First-principles data

formula & space group & system & functional & remark & result \\
\hline
FePt$_2$Ni & P4/mmm & +1% uniaxial strain along [100], other dimensions held & PBEsol & - & total magnetic moment per atom 1.2 μB per atom \\
Rb3KIn4Sb4H4 & R3m & - & PET-OMAD-S (machine-learned potential) & - & mean atomic volume 29 Å³ per atom \\
NbV4Rh & F-43m & -1.5% uniaxial strain along [001] & PET-MAD-S 1.6 (machine-learned potential) & - & mean atomic volume 14 Å³ per atom \\
LiCrTe2 & P-3m1 & spins up-up-down & PBEsol & - & total magnetic moment per atom 0.2 μB per atom \\
In$_6$TaVO$_8$ & Pmm2 & - & r²SCAN & - & mean atomic volume 19 Å³ per atom \\
C$_5$H$_{10}$N$_2$S$_2$ & C2/c & - & r2SCANh & - & calculated bandgap 4.5 eV \\
SnGe3Si10 & R3m & +1% biaxial strain in the (0001) plane & PBEsol & - & mean atomic volume 22 Å³ per atom \\
NbMn$_2$Ga & Fm-3m & spins alternating (001) planes & AM05 & - & average DOS within approximately ±0.4 eV of the Fermi level 1.378 states/eV per atom; largest single-site spin moment (m$_{max}$) 0.000 μB \\
Ba$_2$In$_6$Cd & P-3m1 & - & PBEsol & - & average DOS within approximately ±0.2 eV of the Fermi level 0.521 states/eV per atom \\
Co7PdNi2 & P3m1 & - & SevenNet-l3i5 (machine-learned potential) & - & bulk modulus B$_0$ 213 GPa \\
TaSn$_2$ & Fddd & - & r2SCAN+D3(BJ)-ATM & - & formation enthalpy 0.0 eV per atom \\
ordered SnS$_{0.4}$Te$_{0.6}$ & R-3m & on the lattice of Pb5S2Te3 & r²SCAN & doubtful: the gap is so narrow that the bands may be crossed or inverted & calculated lowest direct bandgap 0.188 eV \\